{"compound": "ordered In2Se0.5S0.5", "space_group": "R-3m, #166", "method": "r²SCAN+SOC", "density of states within about 0.4 eV of the Fermi level [states/eV per atom]": 0.312}
{"compound": "VNiGe", "space_group": "Pnma, #62", "method": "r2SCAN", "density of states within about 0.4 eV of the Fermi level [states/eV per atom]": 0.743}
{"compound": "Co2PtCu8", "space_group": "C2/m", "method": "TM", "density of states within about 0.4 eV of the Fermi level [states/eV per atom]": 0.606, "spin polarisation near the Fermi level [%]": -45.52, "largest spin moment on one atom [μB]": 1.739}
{"compound": "Zr2TiV6Mn3", "space_group": "Immm, #71", "method": "r2SCAN", "density of states within about 0.4 eV of the Fermi level [states/eV per atom]": 0.990}
{"compound": "Ta4MoRuC2N4", "space_group": "Cm", "system": "+1.5% biaxial strain in the (001) plane", "method": "WC", "remark": "doubtful: the cells may differ in a second way, such as a distortion that only some of them made, so their differences needn't come from the stated change", "density of states within about 0.4 eV of the Fermi level [states/eV per atom]": 0.446}
{"compound": "Ti4Rh4As3P", "space_group": "Pm, #6", "method": "HSE06", "density of states within about 0.4 eV of the Fermi level [states/eV per atom]": 0.206}
{"compound": "Ta2TiO6", "space_group": "C2/m, #12", "system": "C2/m order with 33% unlike pairs", "method": "PBEsol", "density of states within about 0.4 eV of the Fermi level [states/eV per atom]": 0.401, "spin polarisation near the Fermi level [%]": 6.81, "largest spin moment on one atom [μB]": 0.260}
{"compound": "Ru5Co2", "space_group": "C2/m, #12", "system": "spins 120° spiral", "method": "r2SCAN", "density of states within about 0.4 eV of the Fermi level [states/eV per atom]": 1.185, "largest spin moment on one atom [μB]": 1.857}